Calculated properties

formula, symmetry, case, functional, remark, quadrupole coupling eQVzz/h of ⁹¹Zr [MHz], field-gradient asymmetry η
cubic Y₂O₃, No. 206, "(Zr_Y–Zr_Y) defect complex, charge -1, spin 1/2, on the Y site with 6 O at a mean 2.28 Å and the Y site with 6 O at a mean 2.28 Å, about C1 symmetry, nucleus: Zr with 6 O at 2.16 to 2.26 Å, part of the defect and with the most spin", HSE06, not checked against measurements, -33.0, 0.57